Computed values

When a Ga atom (neighbours O at 1.86, 1.89, 1.94, 2.07 and 2.08 Å; nearest metal Ga at 3.05 Å; 2.65 Å from the defect) at interstitial H (charge +1; as a hydroxyl; nearest metals Ga at 2.4 Å, Ga at 2.7 Å, Zn at 2.7 Å, Ga at 2.8 Å and Ga at 3.2 Å) in amorphous InGaZnO4 is calculated with r²SCAN (remark: not checked against measurements; a learned potential made the glass; includes a lasting rearrangement of the glass; without the cell's charged background, about 0.2 eV higher per unit of positive charge; with the core hole its sign may differ), the initial-state Ga 1s core-level binding energy shift relative to the Ga average in the defect-free film is 0.41 eV and the Ga 1s binding energy shift in the initial-state approximation, relative to the same atom without the defect is 0.32 eV.